pyrite-type PdAs₂(100) surface, sites: 1 / RPA, on RPBE's structures / E_ads(C) from the RPA 3.70 eV / E_ads^RPA(CH₃) 0.27 eV / adsorption energy difference (C minus CH₃) in the random phase approximation 3.43 eV